DFT results

Formula, System, Functional, Remark, Rising-edge energy at 0.25 Mb in the O K-edge absorption spectrum [eV], Center of gravity of the O K-edge absorption from 528 to 548 eV [eV], O K-edge NEXAFS peak position (1st of 2) [eV], O K-edge absorption peak energy (2nd of 2 peaks) [eV]
a-InGaZnO4, "O atom (neighbours Ga at 1.89 Å (which has 5 O), Zn at 2.11 Å (4 O), In at 2.18 Å (6 O), In at 2.20 Å (6 O)), defect-free, quenched sample 4, 1 eV broadening, energy scale calibrated to ZnO's measured peak", r²SCAN with a full core hole, such values missed their lab check; a learned potential made the glass, 531.85, 538.70, 534.0, 539.2